Formula; Symmetry; Case; Method; Remark; Result
bare Mo(110) surface; -; "bis(ethylcyclopentadienyl)ruthenium adsorbed on a full inhibitor layer of trimethoxy(propyl)silane (bound by Si(nPr)(OMe)3 → SiC5H13O2* + CH2O* + ½ H2; 2.0 per nm²), surface cell area 1.54 nm²"; r2SCAN+rVV10; -; "min. d(H···H) between adsorbate and inhibitor 2.01 angstrom; height of the precursor's Ru relative to the undisturbed layer's topmost non-H atom 1.4 angstrom; Q_Bader(adsorbate) 0.01 e"
InGaZnO4; No. 10; (Li_{Zn} + Li_{Zn}) complex, ordered cation distribution, stable (not metastable) configuration for each charge state; DFT-r2SCAN; "the supercell may bias an open shell's anisotropy; not checked against measurements"; "change in formation energy per unit tensile biaxial strain in the (001) plane for charge state -1 with the Fermi level at the valence band maximum -18 meV/%; strain derivative of the defect formation energy under uniaxial tension along [100], charge state -1, Fermi level at the VBM -8 meV/%"
AlCl3 on Al-terminated Al3Ti(110); -; -; rev-vdW-DF2; -; "minimum adsorbate–surface Al–Ti distance 2.73 angstrom; shortest Al-Al bond length at the adsorbate/surface interface 2.93 angstrom; minimum adsorbate–surface Cl–Al distance 2.37 angstrom; longest Al-Cl bond length in the adsorbate 2.37 angstrom"
R-type 2L-WSe2 in a sliding-induced stacking transition from AbA BcB to AbA CaC; -; ε_biaxial = +4%, registry given bottom first, anions in caps; rev-vdW-DF2; not checked against measurements; "lattice parameter fixed to that of the isolated monolayer at the same strain 3.431 angstrom; change in the electrostatic potential jump, upper minus lower vacuum 136.5 mV; switchable 2D sheet polarization (half the size of the change in dipole per area normal to the plane) 0.604 pC/m; C11 component of the monolayer's 2D stiffness tensor 92.6 N/m; C12 component of the monolayer's 2D stiffness tensor 17.8 N/m"
hexagonal La2O3; P-3m1; P migration by the interstitial mechanism, path: the lowest for long-range travel within one plane, charge -1; DFT-HSE06; not checked against measurements; "lowest eigenvalue of the saddle-point elastic dipole tensor relative to the orientation-averaged ground state (positive for lattice expansion) -11.3 eV; middle principal value of the elastic dipole difference between the transition state and the orientational average of the ground state, positive for expansion -5.0 eV; ΔP_max, largest principal elastic dipole of the transition state after subtracting the orientation-averaged ground-state dipole (positive for dilatation of the crystal) 11.2 eV"
3C-SiC; No. 216; Se_{C}, charge state +2; DFT-HSE06; -; "Se–Si interatomic distance (4 closest Si neighbours) 2.23 angstrom; Se–Si bond-stretching force constant (4 nearest Si neighbours) 11.8 eV/Å²"
bare Ru(0001) surface; -; reaction TiI4 → TiI3* + I*, surface cell area 1.01 nm²; optB88-vdW//r2SCAN+rVV10; "not checked against measurements; other bonds change too"; reaction energy before product desorption, relative to the separated reactants -5.46 eV
near-interface Si dangling bond with three C back-bonds at nitrided SiO2 on polar-face 4H-SiC; -; 0.7 Å into the 4H-SiC from interface 1, the Si face, (0001), of 4H-SiC against nitrided SiO2, total charge 0, reaction: Si• + HF → Si-F + H; HISS; "one path at one site in one model; the reactants have a lower arrangement; the products have a lower arrangement; not checked against measurements"; reaction energy -0.08 eV
polar o-Hf0.5Zr0.5O2 co-doped on the cation sublattice with Sc (12.5%) and Ta (12.5%); -; fully relaxed, single Hf12Zr12Sc4Ta4O64 SQS; r2SCAN+rVV10; -; "effective coordination number of Ta 6.6; average bond length of Ta 2.042 angstrom; effective coordination number of O 3.4; average bond length of O 2.121 angstrom"
interstitial O at the coincidence interface of NiAl(110) with Si-terminated 3C-SiC(111); -; one solute atom per 1.16 nm², matched at 10:14 surface cells, rotated by 10.9°, SiC strained by 1.4% and -0.6%; DFT-r2SCAN; "this method missed its lab check; an idealized interface, with no sites tried inside the SiC"; "Rice-Wang change in work of separation per solute atom, solute on the NiAl fracture surface (negative if embrittling) 0.75 eV; solute effect on work of separation, ΔW_sep per unit area, solute on the NiAl cleavage surface 0.10 J m-2"
model native oxide of W: a-WO3, 4.1 OH nm⁻²; -; 3-hexyne adsorbed, surface cell area 1.46 nm²; r2SCAN+rVV10; "not checked against measurements; one patch of a glass that a learned potential made"; molecular adsorption energy (negative if bound) -0.91 eV
OH-terminated amorphous SiO2 (4.1 OH nm⁻²); -; band of the Si-H stretch of SiH bonded to Cl and two O (one mode per cell) at the reacting site after the step O-SiHCl2* + H2O → O-SiHCl(OH)* + HCl (earlier: SiHCl3 binds at O-H and loses Cl as HCl), 1.5 nm² surface cell; rev-vdW-DF2; "one small patch, and a learned potential made the glass; the product may have lower forms"; mean bond length ⟨r⟩ of the stretching bonds 1.474 angstrom
m-HfO2; -; (V_{O} + H_{i}) complex, -1 charge state, on the oxygen site with 4 hafnium neighbors between 2.14 and 2.25 Å; DFT-r2SCAN; "such values missed their lab check, which had only other elements; the frozen core may make Hf's shifts 10 to 20% too large"; "initial-state shift in Hf 4f core-electron binding energy (ΔCEBE) from its perfect-crystal value, for a single atom 1.8 Å from the defect center -0.63 eV; initial-state shift in Hf 4f core-electron binding energy (ΔCEBE) from its perfect-crystal value, for a single atom 2.0 Å from the defect center -0.66 eV; initial-state shift in Hf 4f core-electron binding energy (ΔCEBE) from its perfect-crystal value, for a single atom 2.4 Å from the defect center -0.16 eV; initial-state shift in Hf 4f core-electron binding energy (ΔCEBE) from its perfect-crystal value, for a single atom 2.9 Å from the defect center -0.61 eV; initial-state shift in Hf 4f core-electron binding energy (ΔCEBE) from its perfect-crystal value, for a single atom 3.2 Å from the defect center -0.22 eV; initial-state shift in Hf 4f core-electron binding energy (ΔCEBE) from its perfect-crystal value, for a single atom 4.3 Å from the defect center -0.42 eV"
wurtzite-structure AlN containing 2.08 at.% lithium and 4.17 at.% titanium relative to total cations; -; single-domain, fully relaxed Al45Ti2LiN48 supercell, one special quasi-random structure; DFT (LDA); not checked against measurements; "piezoelectric constant e33 1.79 C/m²; piezoelectric constant e31 -0.66 C/m²; piezoelectric constant e15 -0.34 C/m²; piezoelectric modulus e31,f of a laterally clamped film -1.29 C/m²"
adsorbed layer of CN on Al-terminated RuAl(100); -; supercell area of 1.07 nm²; r2SCAN+rVV10//rev-vdW-DF2; "not checked against measurements; at best metastable in rev-vdW-DF2; may be far too high, as forms that rebuild the surface were set aside"; E_f/adsorbate (mean) at 14.9 per nm², gas references CH4, NH3 and H2 3.51 eV
antipolar orthorhombic (Pbca) HfO2 with Sr on 3.12% of the cation sites and compensating vacancies on 1.56% of the O sites; -; clamped to the polar phase's (001) plane at +1% biaxial strain, in its own lowest orientation, one quasi-random Hf31SrO63 cell; DFT-r2SCAN; not checked against measurements; energy relative to the polar orthorhombic Pca2_1 film -20.6 meV per formula unit